First-principles data

| formula | space group | case | theory | remark | ΔE_sub [eV] |
|---|---|---|---|---|---|
| NiCu₂Sn₄ | R3̄m, No. 166 | Co substituting for Cu (Co_Cu), 1 of 8 replaced | DFT-LDA | doubtful: it includes the strain energy of another functional's geometry | -0.15 |
| Hf₅Ga₂Sb | Fmmm, No. 69 | As substituting for Sb (As_Sb), 1 of 4 replaced | DFT (PBEsol) | - | -0.54 |
| Zr₂Pt₃Se₁₀ | P3̄m1, No. 164 | As substituting for Se (As_Se) (site 4 of 5), 1 of 30 replaced | rVV10 | - | 1.51 |
| MgMoF₅ | C2/c, No. 15 | Sc substituting for Mg (Sc_Mg), 1 of 4 replaced | HSE06 hybrid DFT | not the ground state; doubtful: it includes the strain energy of another functional's geometry | -0.04 |
| Ta₂GaC MAX phase | P6₃/mmc, No. 194 | Ag substituting for Ta (Ag_Ta), 1 of 16 replaced | DFT (PBEsol) | - | 3.24 |
| Sr2MgRh4As3 | C222 | Au substituting for Rh (site 2 of 3), 1 in 12 | DFT (PBEsol) | - | 1.21 |
| TlCuHfS₃ | Cmcm, No. 63 | P substituting for S (P_S) (3-fold site), 1 of 18 replaced | r2SCAN meta-GGA | - | 2.27 |
| HfTaSe₃Te | P3m1, No. 156 | As substituting for Te (As_Te), 1 of 4 replaced | r2SCAN+D3(BJ) | doubtful | 0.32 |